Crystal & Space group & Method & Remark & Ni$_4$AgCuSn$_2$–Ni$_4$AgCuSb$_2$ mixing energy (P4/mmm endmembers as reference) [meV per atom] \\
\hline
Ni4AgCuSnSb & I-4m2 & PET-OMat-S (machine-learned potential) & doubtful: the cell and its end members may not have kept one structure & -8.101 \\